DFT results

formula & symmetry & theory & mean atomic volume [Å^3/atom] \\
\hline
Sr2ScWO6 & P21/c & r²SCAN+U & 13 \\
Ga$_6$IrSr$_2$ & P-3m1, No. 164 & DFT-r2SCAN & 20 \\
Ni$_{15}$Hf & P4/mmm, No. 123 & DFT-r2SCAN & 11 \\
LaPSe & Pnma & r²SCAN+rVV10 & 25 \\
Au$_3$Pd$_2$Mn & Fddd, No. 70 & DFT-r2SCAN & 16 \\
CoK$_2$H$_5$ & P4/mmm, No. 123 & DFT-r2SCAN & 14 \\
SnTiIr$_2$ & I4/mmm, No. 139 & DFT-r2SCAN & 16 \\
La$_3$CBi & Cmmm, No. 65 & r²SCAN+rVV10 & 28 \\
Y2Ni3AlGe4 & P-4m2 & DFT-r2SCAN & 16 \\
Ga$_2$ZnTe$_3$S & P1, No. 1 & r²SCAN+rVV10 & 28 \\
TlMoCl5 & P-1 & r²SCAN+U+rVV10 & 26 \\
Cu$_3$Pt & I4/mmm, No. 139 & DFT-r2SCAN & 13 \\
BaCu2GeSe4 & I222 & r²SCAN+rVV10 & 25 \\
W$_4$Fe$_3$N$_8$ & C2/m, No. 12 & DFT-r2SCAN & 10 \\
HfCu$_4$Te$_4$ & I-42m, No. 121 & r²SCAN+rVV10 & 24 \\
HgZrF5 & P21/c & DFT-r2SCAN & 15 \\